Relaxed structures from a DFT study of B on C's site next to B on C's site in C (Fd-3m)

They can include metastable forms, forms that only their symmetry keeps from distorting, and reference structures, such as a clean host or a free molecule. Many lattices were held, and may come from another functional. Learned potentials proposed many of the starting structures, and made any amorphous part.

A supercell with the defect (2 B and 94 C atoms), relaxed in r2SCAN:
96
Lattice="-7.1196 3.5598 3.5598 -7.1196 -5.3397 1.7799 0 1.7799 8.8994" pbc="T T T"
C -4.003 -2.223 1.336
C -2.236 -0.43 1.33
C -6.67 -4.883 2.215
C -4.894 -3.114 2.223
C -3.114 -1.335 2.224
C -4.888 0.446 2.217
C -1.35 0.459 2.229
C -7.562 -4.004 3.115
C -5.78 -2.227 3.115
C -7.565 -0.454 3.108
C -4.002 -0.445 3.114
C -5.771 1.33 3.105
C -2.233 1.344 3.113
C -10.237 -3.109 4.001
C -6.677 -3.114 4.004
C -8.455 -1.334 4.007
C -4.887 -1.344 4.007
C -6.621 0.434 3.997
C -3.118 0.445 4.005
C -4.885 2.227 3.991
C -8.465 2.275 3.997
B -7.683 1.218 4.782
C -11.122 -2.228 4.886
C -7.563 -2.225 4.895
C -9.358 -0.459 4.894
C -5.769 -0.458 4.89
C -2.231 -0.446 4.903
C -4.006 1.335 4.895
C -5.768 3.13 4.85
C -8.459 -3.113 5.785
C -10.24 -1.34 5.784
C -6.677 -1.335 5.784
C -8.471 0.43 5.829
C -4.883 0.43 5.789
C -1.339 0.445 5.787
C -3.117 2.223 5.784
B -6.557 2.342 5.897
C -7.569 -4.001 6.677
C -9.345 -2.225 6.676
C -5.786 -2.226 6.675
C -7.569 -0.457 6.684
C -4 -0.455 6.673
C -11.118 -0.439 6.675
C -9.354 1.333 6.688
C -5.774 1.285 6.682
C -2.224 1.337 6.675
C -7.619 3.126 6.682
C -6.677 -3.113 7.566
C -12.001 -1.32 7.565
C -8.455 -1.341 7.57
C -4.897 -1.337 7.566
C -10.237 0.448 7.573
C -6.673 0.434 7.574
C -3.118 0.446 7.563
C -8.469 2.23 7.575
C -4.886 2.228 7.573
C -6.674 4.014 7.571
C -0.447 1.347 8.445
C -11.123 -2.224 8.453
C -7.567 -2.224 8.455
C -5.786 -0.45 8.459
C -12.904 -0.445 8.452
C -9.342 -0.445 8.456
C -11.122 1.329 8.458
C -7.562 1.336 8.453
C -4.002 1.335 8.456
C -5.787 3.113 8.452
C -8.454 -3.11 9.34
C -10.232 -1.332 9.347
C -6.672 -1.336 9.344
C -12.016 0.447 9.348
C -8.452 0.445 9.346
C -4.895 0.443 9.344
C -6.677 2.224 9.344
C -3.12 2.235 9.346
C -10.235 2.221 9.351
C -9.342 -2.223 10.233
C -5.785 -2.219 10.229
C -11.126 -0.446 10.233
C -7.562 -0.446 10.233
C -9.342 1.332 10.234
C -5.781 1.336 10.232
C -7.562 3.116 10.235
C -4.004 3.118 10.228
C -12.017 -1.332 11.125
C -8.453 -1.333 11.124
C -10.233 0.446 11.126
C -6.67 0.442 11.122
C -8.453 2.226 11.127
C -6.677 4.004 11.125
C -12.906 -0.445 12.013
C -9.343 -0.446 12.011
C -11.126 1.333 12.012
C -9.353 3.112 12.005
C -12.017 0.445 12.903
C -10.235 2.225 12.905

A supercell with the defect (2 B and 94 C atoms), relaxed in HSE06:
96
Lattice="-7.1196 3.5598 3.5598 -7.1196 -5.3397 1.7799 0 1.7799 8.8994" pbc="T T T"
C -4.002 -2.223 1.336
C -2.236 -0.429 1.332
C -6.671 -4.882 2.214
C -4.894 -3.114 2.223
C -3.114 -1.335 2.225
C -4.888 0.446 2.216
C -1.351 0.46 2.229
C -7.562 -4.004 3.115
C -5.78 -2.227 3.114
C -7.564 -0.456 3.106
C -4.002 -0.445 3.114
C -5.77 1.331 3.103
C -2.233 1.344 3.113
C -10.237 -3.109 4.001
C -6.676 -3.114 4.004
C -8.455 -1.336 4.006
C -4.887 -1.344 4.006
C -6.619 0.43 3.992
C -3.118 0.445 4.006
C -4.885 2.226 3.99
C -8.468 2.278 3.994
B -7.699 1.199 4.762
C -5.766 3.132 4.846
C -11.122 -2.228 4.886
C -7.563 -2.225 4.895
C -9.358 -0.46 4.894
C -5.769 -0.459 4.891
C -2.231 -0.446 4.903
C -4.006 1.335 4.895
C -8.459 -3.113 5.785
C -10.241 -1.341 5.784
C -6.677 -1.336 5.785
C -8.473 0.428 5.833
C -4.884 0.43 5.788
C -1.339 0.445 5.787
C -3.117 2.223 5.784
B -6.54 2.361 5.917
C -7.569 -4 6.678
C -9.345 -2.225 6.676
C -5.786 -2.226 6.675
C -7.568 -0.457 6.686
C -3.999 -0.455 6.674
C -11.118 -0.439 6.675
C -9.354 1.334 6.689
C -5.771 1.282 6.686
C -2.224 1.337 6.674
C -7.62 3.13 6.687
C -6.677 -3.113 7.567
C -12.001 -1.32 7.565
C -8.455 -1.341 7.57
C -4.897 -1.337 7.566
C -10.237 0.448 7.573
C -6.673 0.432 7.575
C -3.118 0.446 7.562
C -8.469 2.229 7.576
C -4.886 2.227 7.574
C -6.675 4.016 7.573
C -0.446 1.348 8.444
C -11.122 -2.224 8.454
C -7.566 -2.224 8.455
C -5.785 -0.45 8.46
C -12.903 -0.444 8.453
C -9.342 -0.445 8.456
C -11.122 1.33 8.458
C -7.563 1.336 8.454
C -4.001 1.335 8.457
C -5.786 3.114 8.454
C -8.454 -3.109 9.339
C -10.233 -1.333 9.346
C -6.673 -1.336 9.344
C -12.016 0.446 9.348
C -8.453 0.445 9.346
C -4.895 0.443 9.345
C -6.677 2.224 9.344
C -3.12 2.235 9.345
C -10.235 2.221 9.35
C -9.342 -2.223 10.233
C -5.784 -2.218 10.228
C -11.125 -0.446 10.233
C -7.562 -0.447 10.232
C -9.342 1.332 10.234
C -5.781 1.335 10.232
C -7.562 3.116 10.234
C -4.004 3.119 10.228
C -12.017 -1.332 11.125
C -8.454 -1.333 11.124
C -10.234 0.446 11.125
C -6.67 0.44 11.121
C -8.453 2.225 11.125
C -6.677 4.004 11.125
C -12.906 -0.444 12.013
C -9.343 -0.446 12.011
C -11.126 1.333 12.012
C -9.353 3.113 12.005
C -12.017 0.445 12.903
C -10.237 2.224 12.905

A supercell with the defect (2 B and 94 C atoms), relaxed in PBEsol:
96
Lattice="-7.1196 3.5598 3.5598 -7.1196 -5.3397 1.7799 0 1.7799 8.8994" pbc="T T T"
C -4.003 -2.222 1.336
C -2.238 -0.43 1.33
C -6.67 -4.883 2.215
C -4.894 -3.114 2.223
C -3.114 -1.335 2.224
C -4.888 0.446 2.216
C -1.351 0.459 2.229
C -7.562 -4.005 3.115
C -5.78 -2.227 3.115
C -7.565 -0.452 3.11
C -4.002 -0.445 3.114
C -5.77 1.331 3.105
C -2.234 1.345 3.113
C -10.237 -3.108 4.001
C -6.677 -3.114 4.004
C -8.454 -1.333 4.008
C -4.886 -1.344 4.007
C -6.617 0.434 3.997
C -3.118 0.445 4.005
C -4.884 2.227 3.991
C -8.466 2.277 3.996
B -7.672 1.23 4.795
C -5.767 3.131 4.848
C -11.122 -2.227 4.885
C -7.563 -2.225 4.895
C -9.357 -0.458 4.895
C -5.769 -0.459 4.89
C -2.232 -0.446 4.903
C -4.006 1.336 4.896
C -8.459 -3.113 5.785
C -10.24 -1.34 5.784
C -6.677 -1.335 5.785
C -8.472 0.429 5.831
C -4.882 0.43 5.789
C -1.339 0.444 5.787
C -3.117 2.222 5.784
B -6.567 2.33 5.884
C -7.57 -4.002 6.676
C -9.346 -2.225 6.676
C -5.786 -2.227 6.675
C -7.569 -0.457 6.685
C -3.999 -0.456 6.674
C -11.119 -0.44 6.675
C -9.355 1.333 6.688
C -5.773 1.283 6.683
C -2.224 1.337 6.675
C -7.622 3.126 6.682
C -6.677 -3.114 7.566
C -12.001 -1.321 7.565
C -8.455 -1.341 7.57
C -4.896 -1.337 7.566
C -10.237 0.448 7.574
C -6.673 0.433 7.574
C -3.117 0.446 7.564
C -8.469 2.229 7.575
C -4.887 2.227 7.572
C -6.675 4.012 7.569
C -0.447 1.347 8.445
C -5.788 3.112 8.45
C -11.125 -2.225 8.452
C -7.567 -2.224 8.455
C -5.786 -0.45 8.459
C -12.905 -0.447 8.451
C -9.342 -0.445 8.456
C -11.122 1.329 8.459
C -7.563 1.336 8.453
C -4.003 1.335 8.455
C -8.453 -3.109 9.34
C -10.233 -1.333 9.346
C -6.672 -1.336 9.344
C -12.016 0.446 9.348
C -8.452 0.445 9.346
C -4.895 0.443 9.344
C -6.677 2.224 9.344
C -3.121 2.236 9.345
C -10.234 2.221 9.352
C -9.343 -2.223 10.233
C -5.785 -2.218 10.229
C -11.126 -0.447 10.232
C -7.563 -0.446 10.233
C -9.341 1.332 10.234
C -5.781 1.336 10.232
C -7.562 3.116 10.235
C -4.005 3.119 10.227
C -12.017 -1.332 11.124
C -8.453 -1.333 11.124
C -10.232 0.447 11.126
C -6.669 0.442 11.123
C -8.451 2.227 11.129
C -6.676 4.004 11.126
C -12.907 -0.445 12.012
C -9.343 -0.446 12.011
C -11.126 1.333 12.012
C -9.352 3.113 12.007
C -12.016 0.445 12.903
C -10.234 2.225 12.906

A supercell with the defect (2 B and 94 C atoms), relaxed in RPBE:
96
Lattice="-7.1196 3.5598 3.5598 -7.1196 -5.3397 1.7799 0 1.7799 8.8994" pbc="T T T"
C -4.003 -2.222 1.336
C -2.237 -0.43 1.33
C -6.67 -4.883 2.215
C -4.894 -3.114 2.223
C -3.114 -1.335 2.224
C -4.888 0.446 2.217
C -1.35 0.459 2.229
C -7.562 -4.005 3.115
C -5.78 -2.227 3.115
C -7.564 -0.452 3.11
C -4.002 -0.445 3.114
C -5.77 1.331 3.105
C -2.233 1.344 3.113
C -10.237 -3.109 4.001
C -6.677 -3.114 4.004
C -8.454 -1.333 4.008
C -4.886 -1.344 4.007
C -6.619 0.435 3.998
C -3.118 0.445 4.005
C -4.885 2.227 3.991
C -8.465 2.276 3.997
B -7.672 1.229 4.794
C -5.769 3.13 4.849
C -11.122 -2.227 4.886
C -7.563 -2.225 4.895
C -9.357 -0.458 4.895
C -5.769 -0.459 4.891
C -2.232 -0.446 4.903
C -4.006 1.336 4.896
C -8.459 -3.113 5.785
C -10.24 -1.34 5.784
C -6.677 -1.335 5.785
C -8.471 0.43 5.83
C -4.883 0.43 5.789
C -1.339 0.444 5.787
C -3.117 2.223 5.784
B -6.567 2.331 5.885
C -7.57 -4.002 6.676
C -9.345 -2.225 6.676
C -5.786 -2.227 6.675
C -7.569 -0.457 6.685
C -3.999 -0.455 6.674
C -11.119 -0.44 6.675
C -9.355 1.333 6.688
C -5.774 1.284 6.682
C -2.224 1.337 6.675
C -7.621 3.125 6.681
C -6.677 -3.114 7.566
C -12.002 -1.322 7.565
C -8.455 -1.341 7.57
C -4.896 -1.337 7.566
C -10.237 0.448 7.573
C -6.673 0.434 7.574
C -3.117 0.446 7.564
C -8.469 2.229 7.574
C -4.887 2.227 7.572
C -6.675 4.012 7.569
C -0.447 1.347 8.445
C -5.788 3.112 8.45
C -11.125 -2.225 8.452
C -7.567 -2.224 8.455
C -5.786 -0.45 8.459
C -12.905 -0.447 8.451
C -9.343 -0.445 8.456
C -11.122 1.329 8.458
C -7.563 1.336 8.453
C -4.003 1.334 8.455
C -8.454 -3.109 9.34
C -10.233 -1.333 9.346
C -6.672 -1.336 9.344
C -12.016 0.446 9.348
C -8.452 0.445 9.346
C -4.895 0.443 9.344
C -6.677 2.224 9.344
C -3.121 2.235 9.345
C -10.234 2.221 9.351
C -9.343 -2.223 10.233
C -5.785 -2.218 10.229
C -11.126 -0.447 10.233
C -7.563 -0.446 10.233
C -9.341 1.332 10.234
C -5.781 1.336 10.232
C -7.562 3.116 10.235
C -4.005 3.119 10.227
C -12.017 -1.332 11.124
C -8.453 -1.333 11.124
C -10.232 0.447 11.126
C -6.669 0.442 11.123
C -8.451 2.227 11.129
C -6.676 4.004 11.126
C -12.907 -0.445 12.012
C -9.343 -0.446 12.011
C -11.126 1.333 12.012
C -9.352 3.113 12.007
C -12.016 0.446 12.903
C -10.234 2.225 12.906
